Calculated properties

* W2MnRu [Fm-3m]: PBEsol (remark: doubtful: the cell is unstable against strain in DFT) C11 235.1 GPa, C12 320.8 GPa, C44 100.4 GPa
* AcLaNa₂Se₄ [P2/m]: r2SCAN ΔH_f -2.02 eV per atom
* LaNaPbSeTe₂ [Cmcm]: r2SCAN hole effective mass (harmonic mean over directions) 0.666 m0
* LuRuSn [P4/nmm]: PBEsol+DMFT calculated bandgap 0.00 eV